Calculated properties

As23Te2S24Br23 (P1); HSE06+D3; enthalpy of formation: -0.27 eV/atom
CuNbN2 (R-3m); r²SCAN; enthalpy of formation: -0.58 eV/atom
Ba2O3 (C2/m); r2SCAN+rVV10; enthalpy of formation: -2.42 eV/atom
RuLaBaGeO (P4/nmm); r²SCAN; enthalpy of formation: -1.50 eV/atom
NiO2 (R-3m); r2SCAN+U+rVV10; enthalpy of formation: -0.67 eV/atom
SnZnCu2TeSe3 (Cm); r2SCAN+rVV10; enthalpy of formation: -0.39 eV/atom
TlAg6Sc5(SeO4)12 (C2/m); r²SCAN; enthalpy of formation: -1.20 eV/atom
moganite (silica); r2SCAN+rVV10; enthalpy of formation: -3.05 eV/atom [measured: SiO2 (alpha quartz, P3121): formation enthalpy = -910.94 kJ/mol]
IrPt3Sn4 (P-3m1); r²SCAN; enthalpy of formation: -0.53 eV/atom
GaTi4As (P-6m2); r²SCAN; enthalpy of formation: -0.62 eV/atom
NbBiNa2O6 (R3); r²SCAN; enthalpy of formation: -1.97 eV/atom
AgY3Na2Te6 (C2/m); r2SCAN+rVV10; enthalpy of formation: -1.38 eV/atom
Al5Ag3S9 (P1); r²SCAN; enthalpy of formation: -0.96 eV/atom
GaMn2BiCaO8 (P21/m); r2SCAN+rVV10; enthalpy of formation: -2.18 eV/atom
Nb4TaC5 (Immm); r²SCAN; enthalpy of formation: -0.65 eV/atom
Ni2CaO4 (Fddd); HSE06; enthalpy of formation: -1.61 eV/atom
Ti3Cs4Cl10 (Cmce); r2SCAN+U; enthalpy of formation: -2.10 eV/atom
HfCs2I4Cl2 (C2/m); r2SCAN+rVV10; enthalpy of formation: -1.77 eV/atom
Ti3H (R-3m); r²SCAN; enthalpy of formation: -0.16 eV/atom
W5Sr7O22 (P-1); HSE06; enthalpy of formation: -2.67 eV/atom
Pd4LaTe2 (P42/mnm); r²SCAN; enthalpy of formation: -0.81 eV/atom
Cs3RbLi3Te3 (P4/nmm); PBEsol; enthalpy of formation: -0.94 eV/atom
AgCu6O8 (Fm-3m); r²SCAN; enthalpy of formation: -0.57 eV/atom
Si2O7B2 (Pnn2); r2SCAN+rVV10; enthalpy of formation: -2.77 eV/atom
Na6MgS4O16 (C2); r2SCAN+rVV10; enthalpy of formation: -2.03 eV/atom
AlAgCa3As2Se2 (Cc); HSE06; enthalpy of formation: -1.23 eV/atom
CdLi2GeO4 (I-42m); r²SCAN; enthalpy of formation: -1.93 eV/atom
Nb2Sc2N5H (C2); r²SCAN; enthalpy of formation: -1.44 eV/atom
CaCuGa6 (P4/mmm); r2SCAN+rVV10; enthalpy of formation: -0.32 eV/atom
Co3Ge4 (C2/m); r²SCAN; enthalpy of formation: -0.02 eV/atom
NbTaNa2O4 (Pmma); r2SCAN+rVV10; enthalpy of formation: -2.51 eV/atom
CuP15 (P21/c), no spin; r²SCAN; enthalpy of formation: -0.05 eV/atom